First-principles data

* extra O atom at an interstitial site near the amorphous HfO₂/amorphous Al₂O₃ interface, a-HfO₂ side, 1.8 Å from interface 1, nearest neighbors 2 Al and 1 O (q = +2), 4 Al (q = -2): HISS (remark: one site in one model; a metastable level in HSE06; the defect moves or rebonds away from this site; not converged with the cell's size; its depth differs with its charge; the same calculation in HSE06 missed its lab check) thermodynamic charge-state transition energy (0/-1) measured from the valence band top of amorphous HfO₂ 3.15 eV